C6 Ni2 O9 P2 (space group P-43m, No. 215) | r²SCAN+rVV10 | B_0: 9 GPa
C1 Fe3 W3 (space group Fd-3m, No. 227) | DFT-r2SCAN | elastic shear modulus: 132 GPa | modulus of elasticity in tension: 336 GPa
Li18 O36 Re1 Ta17 (space group Cm, No. 8) | DFT-HSE06 | calculated bandgap energy: 2.05 eV
Pd6 Zn1 Zr1 (space group P4/mmm, No. 123) | DFT-r2SCAN | particle elongation (Gibbs–Wulff construction): 1.08 | Wulff shape flatness: 1 | fractional area of the dominant set of symmetry-equivalent faces on the Wulff polyhedron: 38 % | weighted surface energy γ̄ (Wulff shape): 1.69 J m⁻² | formation energy of a 5 nm nanoparticle: -0.413 eV atom⁻¹ | degree of sphericity of the equilibrium crystal habit: 0.95
(001)-oriented Ba3 Ca2 O12 Sr1 W2 surface (space group P1, No. 1) | DFT-r2SCAN | surface energy σ: 1.14 J m⁻²
wolframite InTaO4 (space group P2/c) | DFT-HSE06 | calculated lowest direct bandgap: 5.50 eV | calculated band gap including spin-orbit coupling: 5.32 eV
BaMg2P2 (space group P-3m1), atoms: as cut | G0W0 from r²SCAN | calculated QP gap at the G0W0 level: 2.15 eV
O32 Sn1 Ti15 (space group P-4m2, No. 115) | r²SCANh | calculated bandgap energy: 3.48 eV
In1 Na1 Se2 (space group R-3m, No. 166) | r²SCANh | calculated lowest direct bandgap: 2.29 eV | calculated band gap including spin-orbit coupling: 1.98 eV | D_calc: 5.12 g/cm^3 | formation energy ΔE_cp relative to the most competing phases: -42 meV atom⁻¹
Se1 Si2 (space group Cmcm, No. 63) | DFT-HSE06 | calculated bandgap energy: 0.50 eV
Ag7 Mg1 O28 P8 (space group C2, No. 5) | DFT-r2SCAN | B_0: 88 GPa
(105)-oriented Ta3 W2 surface (space group I4/mmm, No. 139) | DFT-PBEsol | E_vac − E_F: 4.86 eV